Simulation summary

We ran r2SCAN on an In atom (neighbours O at 2.05, 2.07, 2.11, 2.15 and 2.17 Å; nearest metal Zn at 3.05 Å; 3.72 Å from the defect) at interstitial H (charge 0; as H on metal; nearest metals Zn at 1.8 Å, In at 2.7 Å, In at 3.0 Å, Zn at 3.4 Å and Zn at 3.5 Å) in low-density a-InGaZnO4 (ρ = 5.24 g/cm³) (remark: a learned potential made the glass; this method's Ga and In couplings were 30 to 70% too small in two measured radicals; the isotropic part lacks core polarization; this form is never the stable one in HSE06) and found that its isotropic hyperfine interaction with the indium-115 nucleus is -37.9 MHz, its smallest-magnitude principal value of the ¹¹⁵In hyperfine tensor is -37.3 MHz, its ¹¹⁵In A-tensor principal value (middle by absolute value) is -37.5 MHz and its A_max(¹¹⁵In) (hyperfine principal value of largest magnitude) is -38.8 MHz.